Calculated properties

| crystal | symmetry | case | method | result |
|---|---|---|---|---|
| MgHf3Zn4 | Pmmm | - | DFT (r2SCAN) | plasma frequency 3.00 eV; rms Fermi velocity 3.26 ×10⁵ m/s; resistivity times mean free path 20.1 ×10⁻¹⁶ Ω m²; lowest plasma frequency 2.72 eV; highest plasma frequency 3.46 eV; resistivity times mean free path along best axis 16.6 ×10⁻¹⁶ Ω m² |
| orthorhombic Ga₉Rh₃Eu₂ | Cmcm | Mössbauer signal from 151Eu nuclei | DFT (r2SCAN) | isomer shift against EuF3 (Eu) -7.9 mm/s; quadrupole coupling (Eu) -2.25 mm/s; field gradient Vzz (Eu) -1.79 ×10²¹ V/m²; field gradient's asymmetry (Eu) 0.39 |
| monoclinic Y₅SrTe₆ | C2/m | - | r2SCAN+rVV10 | elastic constant (C44) 52.1 GPa; elastic constant (C55) 52.1 GPa; elastic constant (C66) 32.7 GPa; elastic constant (C15) -27.4 GPa; elastic constant (C25) 28.4 GPa; elastic constant (C35) -0.8 GPa |
| monoclinic sodium hexasulfide (NaS₃) | P2₁/c | - | DFT (r2SCAN) | energy above hull 2 meV/atom; cohesive energy 3.02 eV/atom; density 2.03 g/cm³ |
| monoclinic ZrPbTl₂Se₄ | C2/c | - | r2SCAN+rVV10 | gap slope with pressure -62.7 meV/GPa; theoretical gap slope with log volume 2.73 eV; theoretical least direct gap slope with log volume 2.83 eV; hydrostatic bulk modulus 43.5 GPa |
| monoclinic PuAgF₅ | C2/c | - | DFT (r2SCAN) | effective density of valence states at 300 K 3.6e+20 per cm³; distance to the next valence band of its spin 0.00 eV; distance to the valence top of the other spin 0.17 eV |
| triclinic C₁₇H₁₆O₄ | P1 | - | r2SCAN+rVV10 | mean Bader basin volume (C) 9.3 Å³; mean Bader basin volume (H) 6.4 Å³; mean Bader basin volume (O) 14.4 Å³ |
| tetragonal AlOs₂Sc₃ | P4/mmm | - | DFT (r2SCAN) | volume 17.4 Å³/atom |
| orthorhombic PdRh₅Mg₆ | Cmmm | - | DFT (r2SCAN) | bulk modulus 124 GPa |
| hexagonal SnAg₃ | P6̄m2 | - | DFT (r2SCAN) | electrons per atom (filled shells, Ag 4d) 9.9; band centre from the Fermi level (filled shells, Ag 4d) -4.71 eV; electrons per atom (filled shells, Sn 5s) 1.6; band centre from the Fermi level (filled shells, Sn 5s) -6.97 eV; electrons per atom (filled shells, Sn 5p) 2.7; band centre from the Fermi level (filled shells, Sn 5p) -3.87 eV |
| BaIn2GaGe | Imm2 | - | DFT (r2SCAN) | quadrupole coupling size (Ga) 20.8 MHz; highest NQR line (Ga) 11.7 MHz; field gradient Vzz (Ge) 2.15 ×10²¹ V/m²; field gradient's asymmetry (Ge) 0.29; quadrupole coupling size (Ge) 10.2 MHz; highest NQR line (Ge) 1.68 MHz |
| rhombohedral USc₃Rb₃Se₈ | R3̄m | - | r2SCAN+rVV10 | site moments (U) 1.95 μB |
| rhombohedral ordered MgSe₀.₇₅S₀.₂₅ | R3m | - | r2SCAN+rVV10 | mean electron effective mass 0.24 m_e |
| trigonal ordered Ba₀.₅Sr₀.₅AuP | P3̄m1 | - | DFT (r2SCAN) | interband ε2 (0.5 eV) 14; interband ε2 (0.75 eV) 12; interband ε2 (1 eV) 6.9; interband ε2 (1.25 eV) 5.6; interband ε2 (1.5 eV) 5.6; interband ε2 (2 eV) 11 |
| rhombohedral InMg₃Y₄ | R3̄m | - | DFT (r2SCAN) | formation energy -0.27 eV/atom |
| hexagonal In₃ZnY₂ | P6₃/mmc | - | DFT (r2SCAN) | states at the Fermi level 0.43 per eV per atom |
| hexagonal Sn₃La₅ | P6₃/mcm | - | DFT (r2SCAN) | states at the Fermi level per eV per atom of its element (La 5d) 0.73; states at the Fermi level per eV per atom of its element (La 4f) 0.055; states at the Fermi level per eV per atom of its element (Sn 5s) 0.005; states at the Fermi level per eV per atom of its element (Sn 5p) 0.10 |
| hexagonal AgSrAs | P6̄2m | - | DFT (r2SCAN) | mean Bader charge (Sr) 1.39 e; mean Bader charge (Ag) -0.11 e; mean Bader charge (As) -1.28 e |
| tetragonal ZnNiSr₂N | P4/mmm | - | DFT (r2SCAN) | nearest neighbours (Ni–N) 1.80 Å; nearest neighbours (Sr–N) 2.70 Å; nearest neighbours (Sr–Zn) 3.25 Å |
| orthorhombic GaCa₂RbO₄ | Cmcm | - | DFT (r2SCAN) | formation energy -2.56 eV/atom |
| tetragonal AlAu₅Sc₄ | P4/mmm | - | DFT (r2SCAN) | plasma frequency 4.98 eV; rms Fermi velocity 5.64 ×10⁵ m/s; resistivity times mean free path 11.8 ×10⁻¹⁶ Ω m²; lowest plasma frequency 4.21 eV; highest plasma frequency 5.33 eV; resistivity times mean free path along best axis 10.6 ×10⁻¹⁶ Ω m² |
| triclinic SbHBrCl₆ | P1 | - | r2SCAN+rVV10 | volume 29.2 Å³/atom |
| NiRh3Zn4 | P4/mmm | - | DFT (r2SCAN) | resistivity times mean free path along worst axis 16.2 ×10⁻¹⁶ Ω m² |
| monoclinic Mg(NO₃)₂·6H₂O | P2₁/c | - | r2SCAN + spin-orbit coupling | valence spin splitting 0.00 meV; valence spin splitting coefficient α 0.00 eV Å; conduction spin splitting 0.00 meV; conduction spin splitting coefficient α 0.00 eV Å |
| orthorhombic GaMnBa₂Se₅ | Cmc2₁ | - | r2SCAN+rVV10 | net magnetic moment 0.44 μB/atom |
| rhombohedral Al₆AuY₂Ge₄ | R3̄m | - | DFT (r2SCAN) | colour CIELAB (L*) 75; colour CIELAB (a*) 0.00; colour CIELAB (b*) 2; colour CIELAB (C*) 2 |
| hexagonal Sn₂Pd₃Y | P6₃/mmc | Mössbauer signal from 119Sn nuclei | DFT (r2SCAN) | isomer shift against CaSnO3 or SnO2 (Sn) 1.72 mm/s; quadrupole splitting (Sn) -0.71 mm/s; field gradient Vzz (Sn) 8.55 ×10²¹ V/m²; field gradient's asymmetry (Sn) 0.00 |
| rhombohedral MnY₃Li₃S₈ | R3̄m | - | hybrid DFT (HSE06) | theoretical least direct gap 1.44 eV |
| Li2B24C | P-4n2 | - | DFT (r2SCAN) | colour CIELAB (L*) 49; colour CIELAB (a*) 7; colour CIELAB (b*) 4; colour CIELAB (C*) 8 |
| trigonal AuAgLa₂Ge₂ | P3m1 | - | DFT (r2SCAN) | mean Bader charge (La) 1.61 e; mean Bader charge (Ag) -0.57 e; mean Bader charge (Au) -1.04 e; mean Bader charge (Ge) -0.81 e |
| BaOs2P2 | I4/mmm | - | DFT (r2SCAN) | mean interband ε2 from 800 to 2500 nm 12 |
| CaIrO3-type alumina | - | - | DFT (r2SCAN) | mean electron effective mass 0.38 m_e |